Relaxed structures from a DFT study of V at the Σ19 (116)[1-10] symmetric tilt grain boundary in bcc Mo

They can include metastable forms and reference structures, such as a clean host or a free molecule. Learned potentials proposed many of the starting structures, and made any amorphous part.

A slab (Mo107V), relaxed in r2SCAN with the first 14 atoms held:
108
Lattice="4.4559 6.867 0 -4.4559 6.867 0 0 0 39.98" pbc="T T F"
Mo -1.113 6.954 18.646
Mo 3.343 6.954 18.646
Mo 1.115 4.88 19.193
Mo 1.115 11.747 19.193
Mo -1.113 2.616 19.312
Mo -1.113 9.483 19.312
Mo 1.115 2.745 20.704
Mo -1.113 4.949 20.741
Mo 1.115 9.612 20.704
Mo -1.113 11.816 20.741
Mo -3.341 7.062 21.288
Mo 1.115 7.062 21.288
Mo -1.113 2.389 22.086
Mo -1.113 9.256 22.086
Mo -1.113 4.172 6.501
Mo -1.113 11.039 6.501
Mo 1.115 1.927 6.999
Mo 1.115 8.794 6.999
Mo -1.113 6.518 7.424
Mo 3.343 6.517 7.424
Mo 1.115 4.428 7.796
Mo 1.115 11.295 7.796
Mo -1.113 2.309 8.276
Mo -1.113 9.176 8.276
Mo -3.341 6.997 8.816
Mo 1.115 6.997 8.816
Mo -1.113 4.837 9.397
Mo -1.113 11.704 9.397
Mo 1.115 2.67 9.897
Mo 1.115 9.537 9.897
Mo -1.113 7.357 10.406
Mo 3.343 7.357 10.406
Mo -3.341 5.185 10.884
Mo 1.115 5.185 10.884
Mo -1.113 3.007 11.396
Mo -1.113 9.874 11.396
Mo -3.341 7.706 11.908
Mo 1.115 7.706 11.908
Mo -1.113 5.545 12.44
Mo 3.343 5.545 12.44
Mo 1.115 3.384 12.954
Mo 1.115 10.251 12.954
Mo -1.113 8.072 13.437
Mo 3.343 8.072 13.437
Mo -3.341 5.914 13.975
Mo 1.115 5.914 13.975
Mo -1.113 3.741 14.47
Mo -1.113 10.608 14.47
Mo -3.341 8.429 14.959
Mo 1.115 8.429 14.959
Mo -1.113 6.263 15.511
Mo 3.343 6.263 15.511
Mo 1.115 4.11 16.024
Mo 1.115 10.977 16.023
Mo -1.113 1.899 16.448
Mo -1.113 8.766 16.448
Mo -3.341 6.626 17.087
Mo 1.115 6.627 17.087
Mo -1.113 4.5 17.548
Mo -1.113 11.367 17.548
Mo 1.115 2.258 17.933
Mo 1.115 9.125 17.933
Mo 1.115 4.636 22.43
Mo 1.115 11.504 22.431
Mo -1.113 6.749 22.872
Mo 3.343 6.749 22.872
Mo 1.115 2.022 23.544
Mo 1.115 8.889 23.543
Mo -1.113 4.236 23.959
Mo -1.113 11.103 23.959
Mo -3.341 6.386 24.461
Mo 1.115 6.387 24.462
Mo -1.113 8.547 25.035
Mo 3.344 8.547 25.035
Mo 1.115 3.865 25.506
Mo 1.115 10.73 25.51
Mo -1.113 6.037 26
Mo 3.343 6.037 26
Mo -3.341 8.193 26.541
Mo 1.115 8.193 26.538
Mo -1.113 3.505 27.029
Mo -1.113 10.371 27.029
Mo -3.341 5.668 27.547
Mo 1.115 5.671 27.548
Mo -1.112 7.824 28.075
Mo 3.342 7.824 28.075
Mo 1.115 3.127 28.576
Mo 1.115 9.992 28.585
Mo -1.115 5.307 29.08
Mo 3.345 5.307 29.08
Mo -3.341 7.471 29.568
Mo 1.115 7.464 29.56
Mo -1.11 2.773 30.086
Mo -1.115 9.64 30.086
Mo 1.115 4.962 30.614
Mo 1.115 11.83 30.607
Mo -1.123 7.11 31.172
Mo 3.354 7.11 31.171
V 1.115 2.409 31.594
Mo 1.115 9.244 31.684
Mo -1.126 4.543 32.126
Mo -1.099 11.411 32.126
Mo 1.115 6.637 32.531
Mo -3.34 6.668 32.538
Mo -1.018 2.263 33.039
Mo -1.207 9.13 33.039
Mo 1.115 3.935 33.408
Mo 1.116 10.937 33.462

A slab (Mo107V), relaxed in r2SCAN with the first 14 atoms held:
108
Lattice="4.4559 6.867 0 -4.4559 6.867 0 0 0 39.98" pbc="T T F"
Mo -1.113 6.954 18.646
Mo 3.343 6.954 18.646
Mo 1.115 4.88 19.193
Mo 1.115 11.747 19.193
Mo -1.113 2.616 19.312
Mo -1.113 9.483 19.312
Mo 1.115 2.745 20.704
Mo -1.113 4.949 20.741
Mo 1.115 9.612 20.704
Mo -1.113 11.816 20.741
Mo -3.341 7.062 21.288
Mo 1.115 7.062 21.288
Mo -1.113 2.389 22.086
Mo -1.113 9.256 22.086
Mo -1.113 4.168 6.5
Mo -1.113 11.034 6.5
Mo 1.115 1.923 6.999
Mo 1.115 8.79 6.999
Mo -1.113 6.513 7.424
Mo 3.343 6.513 7.424
Mo 1.115 4.424 7.795
Mo 1.115 11.291 7.795
Mo -1.113 2.306 8.276
Mo -1.113 9.173 8.276
Mo -3.341 6.993 8.816
Mo 1.115 6.993 8.816
Mo -1.113 4.834 9.397
Mo -1.113 11.701 9.397
Mo 1.115 2.666 9.897
Mo 1.115 9.533 9.897
Mo -1.113 7.354 10.406
Mo 3.343 7.354 10.406
Mo -3.341 5.182 10.884
Mo 1.115 5.182 10.884
Mo -1.113 3.004 11.396
Mo -1.113 9.871 11.396
Mo -3.341 7.703 11.908
Mo 1.115 7.703 11.908
Mo -1.113 5.542 12.44
Mo 3.343 5.542 12.44
Mo 1.115 3.381 12.954
Mo 1.115 10.248 12.954
Mo -1.113 8.07 13.436
Mo 3.343 8.07 13.436
Mo -3.341 5.912 13.975
Mo 1.115 5.912 13.975
Mo -1.113 3.74 14.47
Mo -1.113 10.607 14.47
Mo -3.341 8.427 14.959
Mo 1.115 8.427 14.959
Mo -1.113 6.262 15.511
Mo 3.343 6.262 15.511
Mo 1.115 4.109 16.023
Mo 1.115 10.976 16.023
Mo -1.113 1.898 16.448
Mo -1.113 8.765 16.448
Mo -3.341 6.626 17.087
Mo 1.115 6.626 17.087
Mo -1.113 4.5 17.547
Mo -1.113 11.366 17.547
Mo 1.115 2.257 17.933
Mo 1.115 9.124 17.933
Mo 1.115 4.637 22.432
Mo 1.115 11.504 22.432
Mo -1.113 6.748 22.877
Mo 3.343 6.748 22.878
Mo 1.116 2.022 23.545
Mo 1.114 8.889 23.545
Mo -1.113 4.237 23.963
Mo -1.113 11.105 23.962
Mo -3.341 6.386 24.459
Mo 1.115 6.386 24.459
Mo -1.113 8.546 25.032
Mo 3.343 8.546 25.034
Mo 1.116 3.866 25.512
Mo 1.114 10.733 25.512
Mo -1.113 6.036 26.002
Mo 3.343 6.036 26.008
Mo -3.341 8.196 26.545
Mo 1.116 8.196 26.545
Mo -1.113 3.509 27.032
Mo -1.113 10.373 27.033
Mo -3.343 5.669 27.538
Mo 1.117 5.669 27.538
Mo -1.113 7.822 28.075
Mo 3.343 7.829 28.078
Mo 1.119 3.131 28.585
Mo 1.112 9.998 28.585
Mo -1.113 5.298 29.088
Mo 3.343 5.299 29.104
Mo -3.338 7.471 29.571
Mo 1.113 7.471 29.572
Mo -1.113 2.798 30.09
Mo -1.113 9.64 30.108
Mo 1.105 4.97 30.575
Mo 1.125 11.837 30.575
V -1.113 7.104 31.084
Mo 3.343 7.125 31.155
Mo 1.127 2.431 31.691
Mo 1.104 9.299 31.691
Mo -1.113 4.575 32.192
Mo -1.113 11.43 32.188
Mo -3.324 6.689 32.554
Mo 1.099 6.688 32.553
Mo -1.112 8.545 32.937
Mo -1.112 2.014 32.969
Mo 1.145 4.305 33.459
Mo 1.085 11.173 33.459

A slab (Mo107V, net moment 2 μB), relaxed in r2SCAN with the first 14 atoms held:
108
Lattice="4.4559 6.867 0 -4.4559 6.867 0 0 0 39.98" pbc="T T F"
Mo -1.113 6.954 18.646
Mo 3.343 6.954 18.646
Mo 1.115 4.88 19.193
Mo 1.115 11.747 19.193
Mo -1.113 2.616 19.312
Mo -1.113 9.483 19.312
Mo 1.115 2.745 20.704
Mo -1.113 4.949 20.741
Mo 1.115 9.612 20.704
Mo -1.113 11.816 20.741
Mo -3.341 7.062 21.288
Mo 1.115 7.062 21.288
Mo -1.113 2.389 22.086
Mo -1.113 9.256 22.086
Mo -1.113 4.117 6.505
V -1.113 10.943 6.472
Mo 1.156 2.042 6.988
Mo 1.074 8.909 6.988
Mo -1.113 6.509 7.427
Mo 3.343 6.533 7.452
Mo 1.105 4.429 7.821
Mo 1.125 11.296 7.821
Mo -1.113 2.292 8.28
Mo -1.113 9.153 8.305
Mo -3.349 6.992 8.812
Mo 1.123 6.992 8.812
Mo -1.113 4.84 9.383
Mo -1.113 11.706 9.359
Mo 1.112 2.667 9.903
Mo 1.118 9.534 9.903
Mo -1.113 7.362 10.398
Mo 3.343 7.363 10.414
Mo -3.342 5.193 10.894
Mo 1.116 5.192 10.894
Mo -1.113 3.006 11.394
Mo -1.113 9.878 11.399
Mo -3.339 7.707 11.907
Mo 1.113 7.707 11.907
Mo -1.113 5.544 12.434
Mo 3.343 5.55 12.428
Mo 1.116 3.385 12.956
Mo 1.114 10.252 12.956
Mo -1.113 8.074 13.434
Mo 3.343 8.076 13.443
Mo -3.341 5.918 13.979
Mo 1.115 5.918 13.979
Mo -1.113 3.744 14.469
Mo -1.113 10.61 14.471
Mo -3.341 8.432 14.958
Mo 1.115 8.432 14.958
Mo -1.113 6.266 15.509
Mo 3.343 6.265 15.508
Mo 1.115 4.112 16.024
Mo 1.115 10.979 16.024
Mo -1.113 1.9 16.45
Mo -1.113 8.768 16.447
Mo -3.341 6.628 17.091
Mo 1.115 6.628 17.091
Mo -1.113 4.501 17.547
Mo -1.113 11.368 17.546
Mo 1.116 2.26 17.933
Mo 1.114 9.127 17.933
Mo 1.115 4.636 22.432
Mo 1.115 11.503 22.432
Mo -1.113 6.748 22.876
Mo 3.343 6.748 22.875
Mo 1.115 2.021 23.544
Mo 1.115 8.888 23.544
Mo -1.113 4.237 23.96
Mo -1.113 11.104 23.96
Mo -3.341 6.386 24.46
Mo 1.115 6.386 24.46
Mo -1.113 8.546 25.034
Mo 3.343 8.546 25.034
Mo 1.115 3.864 25.513
Mo 1.115 10.731 25.513
Mo -1.113 6.036 26.004
Mo 3.343 6.036 26.004
Mo -3.341 8.194 26.545
Mo 1.115 8.194 26.545
Mo -1.113 3.506 27.028
Mo -1.113 10.373 27.028
Mo -3.341 5.668 27.539
Mo 1.115 5.667 27.539
Mo -1.113 7.827 28.076
Mo 3.343 7.827 28.076
Mo 1.115 3.128 28.585
Mo 1.115 9.995 28.585
Mo -1.113 5.307 29.097
Mo 3.343 5.307 29.097
Mo -3.341 7.478 29.575
Mo 1.115 7.478 29.575
Mo -1.113 2.79 30.085
Mo -1.113 9.657 30.085
Mo 1.115 4.958 30.584
Mo 1.115 11.825 30.584
Mo -1.113 7.117 31.167
Mo 3.343 7.117 31.167
Mo 1.115 2.43 31.706
Mo 1.115 9.297 31.706
Mo -1.113 4.549 32.185
Mo -1.113 11.416 32.185
Mo -3.341 6.638 32.557
Mo 1.115 6.638 32.557
Mo -1.113 2.055 32.983
Mo -1.113 8.922 32.983
Mo 1.115 4.292 33.481
Mo 1.115 11.159 33.48

A slab (Mo107V, net moment 2.6 μB), relaxed in r2SCAN with the first 14 atoms held:
108
Lattice="4.4559 6.867 0 -4.4559 6.867 0 0 0 39.98" pbc="T T F"
Mo -1.113 6.954 18.646
Mo 3.343 6.954 18.646
Mo 1.115 4.88 19.193
Mo 1.115 11.747 19.193
Mo -1.113 2.616 19.312
Mo -1.113 9.483 19.312
Mo 1.115 2.745 20.704
Mo -1.113 4.949 20.741
Mo 1.115 9.612 20.704
Mo -1.113 11.816 20.741
Mo -3.341 7.062 21.288
Mo 1.115 7.062 21.288
Mo -1.113 2.389 22.086
Mo -1.113 9.256 22.086
Mo -1.113 4.171 6.501
Mo -1.113 11.038 6.501
Mo 1.115 1.927 7
Mo 1.115 8.794 7
Mo -1.113 6.517 7.424
Mo 3.343 6.517 7.424
Mo 1.115 4.427 7.796
Mo 1.115 11.294 7.796
Mo -1.113 2.309 8.276
Mo -1.113 9.175 8.276
Mo -3.341 6.996 8.816
Mo 1.115 6.996 8.816
Mo -1.113 4.836 9.398
Mo -1.113 11.703 9.397
Mo 1.115 2.669 9.898
Mo 1.115 9.536 9.898
Mo -1.113 7.356 10.406
Mo 3.343 7.356 10.406
Mo -3.341 5.185 10.885
Mo 1.115 5.185 10.885
Mo -1.113 3.006 11.396
Mo -1.113 9.873 11.396
Mo -3.341 7.705 11.908
Mo 1.115 7.705 11.908
Mo -1.113 5.544 12.441
Mo 3.343 5.544 12.44
Mo 1.115 3.383 12.954
Mo 1.115 10.25 12.954
Mo -1.113 8.072 13.437
Mo 3.343 8.072 13.436
Mo -3.341 5.914 13.975
Mo 1.115 5.914 13.975
Mo -1.113 3.741 14.47
Mo -1.113 10.608 14.47
Mo -3.341 8.428 14.959
Mo 1.115 8.428 14.959
Mo -1.113 6.263 15.511
Mo 3.343 6.263 15.511
Mo 1.115 4.11 16.024
Mo 1.115 10.977 16.024
Mo -1.113 1.898 16.448
Mo -1.113 8.765 16.449
Mo -3.341 6.626 17.088
Mo 1.115 6.626 17.088
Mo -1.113 4.5 17.547
Mo -1.113 11.367 17.548
Mo 1.115 2.258 17.933
Mo 1.115 9.125 17.933
Mo 1.115 4.637 22.43
Mo 1.115 11.504 22.43
Mo -1.113 6.748 22.876
Mo 3.343 6.748 22.875
Mo 1.115 2.021 23.544
Mo 1.115 8.888 23.544
Mo -1.113 4.236 23.96
Mo -1.113 11.103 23.962
Mo -3.341 6.387 24.46
Mo 1.115 6.387 24.46
Mo -1.113 8.546 25.033
Mo 3.343 8.546 25.035
Mo 1.116 3.864 25.508
Mo 1.114 10.731 25.508
Mo -1.113 6.035 26.006
Mo 3.343 6.036 26.003
Mo -3.339 8.193 26.543
Mo 1.114 8.193 26.543
Mo -1.113 3.502 27.03
Mo -1.113 10.369 27.037
Mo -3.341 5.667 27.541
Mo 1.115 5.667 27.541
Mo -1.113 7.825 28.073
Mo 3.343 7.825 28.08
Mo 1.119 3.129 28.577
Mo 1.111 9.996 28.577
Mo -1.113 5.309 29.095
Mo 3.343 5.304 29.09
Mo -3.344 7.478 29.571
Mo 1.118 7.478 29.571
Mo -1.113 2.796 30.088
Mo -1.113 9.642 30.117
Mo 1.116 4.957 30.585
Mo 1.114 11.824 30.585
Mo -1.113 7.1 31.162
Mo 3.343 7.102 31.167
Mo 1.097 2.426 31.685
Mo 1.133 9.293 31.685
Mo -1.113 4.547 32.184
Mo -1.113 11.431 32.164
Mo -3.334 6.653 32.547
Mo 1.108 6.653 32.547
Mo -1.113 2.093 32.985
V -1.113 8.918 33.07
Mo 1.141 4.252 33.461
Mo 1.089 11.119 33.461

A slab (Mo107V, net moment 1.2 μB), relaxed in r2SCAN with the first 14 atoms held:
108
Lattice="4.4559 6.867 0 -4.4559 6.867 0 0 0 39.98" pbc="T T F"
Mo -1.113 6.954 18.646
Mo 3.343 6.954 18.646
Mo 1.115 4.88 19.193
Mo 1.115 11.747 19.193
Mo -1.113 2.616 19.312
Mo -1.113 9.483 19.312
Mo 1.115 2.745 20.704
Mo -1.113 4.949 20.741
Mo 1.115 9.612 20.704
Mo -1.113 11.816 20.741
Mo -3.341 7.062 21.288
Mo 1.115 7.062 21.288
Mo -1.113 2.389 22.086
Mo -1.113 9.256 22.086
Mo -1.113 4.171 6.501
Mo -1.113 11.038 6.501
Mo 1.115 1.926 7
Mo 1.115 8.793 7
Mo -1.113 6.516 7.424
Mo 3.343 6.516 7.424
Mo 1.115 4.426 7.796
Mo 1.115 11.293 7.796
Mo -1.113 2.308 8.276
Mo -1.113 9.175 8.276
Mo -3.341 6.996 8.816
Mo 1.115 6.996 8.816
Mo -1.113 4.836 9.397
Mo -1.113 11.703 9.397
Mo 1.115 2.668 9.897
Mo 1.115 9.535 9.897
Mo -1.113 7.356 10.406
Mo 3.343 7.356 10.406
Mo -3.341 5.184 10.885
Mo 1.115 5.184 10.885
Mo -1.113 3.006 11.396
Mo -1.113 9.873 11.396
Mo -3.341 7.705 11.908
Mo 1.115 7.705 11.908
Mo -1.113 5.544 12.44
Mo 3.343 5.544 12.44
Mo 1.115 3.383 12.954
Mo 1.115 10.25 12.954
Mo -1.113 8.072 13.436
Mo 3.343 8.072 13.436
Mo -3.341 5.914 13.975
Mo 1.115 5.914 13.975
Mo -1.113 3.741 14.47
Mo -1.113 10.608 14.47
Mo -3.341 8.428 14.959
Mo 1.115 8.428 14.959
Mo -1.113 6.263 15.511
Mo 3.343 6.263 15.511
Mo 1.115 4.11 16.024
Mo 1.115 10.976 16.024
Mo -1.113 1.898 16.448
Mo -1.113 8.765 16.448
Mo -3.341 6.626 17.087
Mo 1.115 6.626 17.088
Mo -1.113 4.5 17.547
Mo -1.113 11.367 17.547
Mo 1.115 2.258 17.934
Mo 1.115 9.125 17.934
Mo 1.115 4.636 22.434
Mo 1.115 11.503 22.433
Mo -1.113 6.748 22.876
Mo 3.343 6.748 22.876
Mo 1.115 2.021 23.544
Mo 1.115 8.889 23.546
Mo -1.113 4.238 23.96
Mo -1.113 11.105 23.96
Mo -3.341 6.386 24.463
Mo 1.115 6.387 24.458
Mo -1.113 8.546 25.032
Mo 3.343 8.546 25.032
Mo 1.115 3.863 25.517
Mo 1.115 10.731 25.514
Mo -1.112 6.035 26.004
Mo 3.342 6.035 26.004
Mo -3.341 8.191 26.545
Mo 1.115 8.193 26.549
Mo -1.113 3.507 27.028
Mo -1.113 10.374 27.028
Mo -3.341 5.669 27.545
Mo 1.115 5.668 27.533
Mo -1.113 7.828 28.072
Mo 3.343 7.828 28.072
Mo 1.115 3.132 28.592
Mo 1.115 9.994 28.585
Mo -1.114 5.306 29.094
Mo 3.344 5.306 29.094
Mo -3.341 7.475 29.576
Mo 1.115 7.47 29.585
Mo -1.116 2.788 30.081
Mo -1.11 9.654 30.081
Mo 1.115 4.956 30.576
Mo 1.115 11.82 30.589
Mo -1.112 7.115 31.16
Mo 3.342 7.115 31.16
Mo 1.115 2.427 31.714
Mo 1.115 9.287 31.695
Mo -1.095 4.554 32.184
Mo -1.131 11.421 32.184
V 1.115 6.619 32.539
Mo -3.341 6.614 32.559
Mo -1.124 2.047 32.969
Mo -1.102 8.914 32.969
Mo 1.115 4.264 33.468
Mo 1.115 11.162 33.48
